Computed values

Compound	Space group	Functional	Shortest W–Cr bond length [Å]
W₂Cr	I4/mmm, tetragonal	DFT (r2SCAN)	2.63